Simulation summary

Compound, Symmetry, Method, Valley splitting of the valence edge in HSE06 [meV]
Rb2Po2O5, P21/c, HSE06 with spin-orbit coupling, 0.000
CsBiO₂, No. 15, HSE06 with spin-orbit coupling, 0.000
Li₂Te, No. 215, HSE06 with spin-orbit coupling, 0.000
Sb₂Te₃, No. 12, HSE06 with spin-orbit coupling, 0.000
BiInSe₃, No. 11, HSE06 with spin-orbit coupling, 0.000
GaNH₂, No. 156, HSE06 with spin-orbit coupling, 0.000